When Pd8GeSi7 (Pm, monoclinic) is calculated with DFT (PBEsol), the average distance d_avg from Pd to the 10 nearest atoms is 2.664 Å.